Calculations on PdPtNi3GeSi3 (Pm, monoclinic) with LAK yield a N(E) within ~0.4 eV of E_F of 0.355 states/eV per atom.